r²SCAN+rVV10 shifted to the HSE06 gap gives orthorhombic PbZnO2 (Pmn2_1) an a-axis refractive index at 589 nm of 2.42, a b-axis refractive index at 589 nm of 2.31 and a real part of the refractive index for E ∥ c at 589 nm of 2.31. r²SCAN shifted to the HSE06 gap gives monoclinic RbHSO4 (P2_1/c) a real part of the refractive index for E ∥ c at 589 nm of 1.51, a n(589 nm) for E ⊥ bc of 1.52 and a b-axis refractive index at 589 nm of 1.53. As measured, RbHSO4 (phase not stated) has a refractive index of 1.473 (at 589 nm, orthorhombic). As measured, RbHSO4 (rhombic) has a refractive index of 1.473 (single value listed).